1. Sr3LaP3 (space group P213, #198), conduction-band electrons: HSE06+SOC thermopower at 600 K for a doping level of 1e+18 cm⁻³ -711 μV K⁻¹, thermopower at 600 K for a doping level of 1e+19 cm⁻³ -513 μV K⁻¹, thermopower at 600 K for a doping level of 1e+20 cm⁻³ -319 μV K⁻¹, thermopower at 600 K for a doping level of 1e+21 cm⁻³ -147 μV K⁻¹
2. Lu(OH)2Cl (space group Pnma): r²SCAN+rVV10 rms displacement of H along the a axis at 298 K 0.120 angstrom, H rms displacement from equilibrium along b, ⟨u_b²⟩^(1/2), at 298 K 0.178 angstrom, root-mean-square displacement of hydrogen along the c axis at 298 K 0.163 angstrom, rms displacement of Cl along the a axis at 298 K 0.098 angstrom, Cl rms displacement from equilibrium along b, ⟨u_b²⟩^(1/2), at 298 K 0.097 angstrom, root-mean-square displacement of chlorine along the c axis at 298 K 0.110 angstrom
3. SrPbGeO4 (space group P212121, #19), 600 K: r²SCAN median heat-carrier MFP 15 nm, median heat-carrier speed 2.0 km/s, median lifetime of the phonons responsible for heat conduction 7.3 ps
4. C4H14Cl2NO8Sm (space group P21, #4): r²SCAN and r²SCAN+rVV10 (remark: signs depend on the cell's orientation) r12 0.10 pm/V, r41 0.05 pm/V